{"compound": "FePd5Pt2", "space_group": "Pbam, orthorhombic", "method": "r2SCAN+SOC", "orbital moment μ_L of Fe for spins parallel to the c axis [μ_B]": 0.071, "orbital moment μ_L of Pt for spins parallel to the c axis [μ_B]": 0.125, "Fe orbital moment for magnetization along the b axis [μ_B]": 0.089, "Pt orbital moment for magnetization along the b axis [μ_B]": 0.121}
{"compound": "Co2RhPt3", "space_group": "Cmmm, orthorhombic", "method": "r2SCAN+SOC", "orbital moment μ_L of Rh for spins parallel to the c axis [μ_B]": 0.081, "Rh orbital moment for magnetization along the b axis [μ_B]": 0.047}
{"compound": "Ti5AuZn4", "space_group": "Pmmm", "method": "DFT (r2SCAN)", "energy above the convex hull [meV atom⁻¹]": 30, "density of states at the Fermi level [per eV per atom]": 0.51, "unenhanced Sommerfeld coefficient γ [mJ/(mol K²)]": 11.9}
{"compound": "PtZnAl2", "space_group": "Cmcm, orthorhombic", "method": "DFT (r2SCAN)", "main component V_zz of the EFG tensor at Pt [×10²¹ V/m²]": 21.5, "EFG asymmetry parameter η at the Pt site": 0.95}
{"compound": "FePt2Sn4", "space_group": "R-3m, rhombohedral", "method": "r2SCAN+SOC", "μ_orb of Fe (spins ∥ [0.50 1 −0.02]) [μ_B]": 0.071, "μ_orb of Pt (spins ∥ [0.50 1 −0.02]) [μ_B]": 0.008}
{"compound": "Cu13Au2", "space_group": "P-1, triclinic", "system": "197Au Mössbauer spectrum", "method": "DFT (r2SCAN)", "Au quadrupole splitting [mm/s]": 0.28, "main component V_zz of the EFG tensor at Au [×10²¹ V/m²]": 2.47, "EFG asymmetry parameter η at the Au site": 0.65}
{"compound": "Ca2NbO4", "space_group": "Pbam, orthorhombic", "method": "DFT (r2SCAN)", "volume [Å³/atom]": 12.7}
{"compound": "ZrRu2", "space_group": "Fd-3m", "method": "r2SCAN+SOC", "m_orb(Ru) for M ∥ [1 −1 −1] [μ_B]": 0.021, "m_orb(Ru) for M ∥ [110] [μ_B]": 0.021}